Simulation summary

When NaGaSi₂O₆ in C2/c, #15 is calculated with DFT (PBE), the ΔEf is -2.43 eV/atom.
When a Sn atom occupying an As lattice site in K₂AgAs in Cmcm, #63 (dopant: Sn, 12.5%) is calculated with DFT (PBE), the net magnetic moment of the simulation cell (spin only) is 1 Bohr magnetons and the maximum local spin moment is 0.148 Bohr magnetons.
When a sheet of GeBiSbTe4 in R3m (1 layer) is calculated with PET-OMat-S (machine-learned potential) (remark: doubtful: it includes the strain energy of another functional's geometry), the ΔEf is -0.15 eV/atom.
We ran LDA+U on hexagonal gadolinium(III) oxide and found that its net magnetization is 2.80 μB/atom.